Simulation summary

r²SCAN+D3(BJ) predicts that a neutral Hg-on-Se antisite defect in Hg₂SSe (No. 156) ((0001) biaxial strain ε = -3%, 36-atom cell, relative to the pure elements) (remark: doubtful: it includes the strain energy of another functional's geometry) has a defect formation energy of 1.67 eV.

PBE+D3(BJ) gives zirconium(IV) iodide (No. 13) (remark: doubtful) a volume per atom of 39.8 Å3/atom.